Q: What does WC give for Ge5C [P21] (uniaxial strain ∥ [010]: +3%)?
A: The DOS near E_F (about ±0.4 eV) is 0.237 states/eV per atom.

Task: estimate the HSE06+D3(BJ) result for HfTa2Pt2S10 [C2/m] (-0.75% isotropic strain within the (100) plane).
Answer: DOS near E_F (about ±0.4 eV) 0.218 states/eV per atom, strain energy 1.060 meV/atom and average in-plane normal stress (+ tensile, − compressive) -1.235 GPa